DFT results

| Crystal | Case | Method | Remark | Size of the quadrupole coupling C_Q of ¹¹⁵In (mean over 8 sites where that is In) [MHz] | Size of the quadrupole coupling C_Q of ¹¹⁵In (lowest of 8 sites where that is In) [MHz] | Size of the quadrupole coupling C_Q of ¹¹⁵In (highest of 8 sites where that is In) [MHz] | Scatter (1σ) of the size of the quadrupole coupling C_Q of ¹¹⁵In (over 8 sites where that is In) [MHz] | Size of the quadrupole coupling C_Q of ¹¹⁵In (mean over the 4 sites where it's bonded to 4 O and 1 H) [MHz] | Size of the quadrupole coupling C_Q of ¹¹⁵In (mean over the 3 sites where it's bonded to 5 O and 1 H) [MHz] |
|---|---|---|---|---|---|---|---|---|---|
| In-Ga-Zn oxide (amorphous, 5:1:3 metal atomic ratio) | nearest metal to an H on metal at an O vacancy holding two H (charge 0) | r2SCAN | such values missed their lab check, which had only other elements; a learned potential made the glass; some sites include a lasting rearrangement of the glass | 259 | 159 | 441 | 100 | 204 | 273 |